Q: What does r²SCAN+rVV10 give for a surface Rh atom (bonded to 9 Rh, and to Al of the adsorbate; level with the adsorbate-free surface's top heavy atom) beside intact adsorbed AlMe3 on clean Rh(111) (coverage 1.01 per nm²)?
A: The shortest bond length Rh-Rh is 2.62 Å, the longest bond length Rh-Rh is 2.80 Å and the bond length Rh-Al (to the adsorbate) is 2.46 Å.